Calculated properties

HSE06-D3//r2SCAN+rVV10 gives H₂O₂ adsorbed on F-terminated Si(100)-(2×1) with one F per dimer atom (non-dissociative adsorption, θ = 0.85 nm⁻²) (remark: not checked against measurements; at best metastable, as a reacted form is lower in r2SCAN+rVV10) an E_slab+ads − E_slab − E_ads,free of -0.35 eV.